gaseous SnF4(NHMe2), name: (dimethylamine)tetrafluorotin; ωB97M-V//ωB97X-D3(BJ); Sn 5s component of the MO hosting the attached electron after geometry relaxation of the anion 36 %; F 2p component of the MO hosting the attached electron after geometry relaxation of the anion 31 %; Sn 5p component of the MO hosting the attached electron after geometry relaxation of the anion 27 %; excess-electron orbital weight outside the occupied free-atom shells (relaxed anion) 4 %; root-mean-square (RMS) radius of the orbital occupied by the extra electron in the geometry-optimized anion 1.8 Å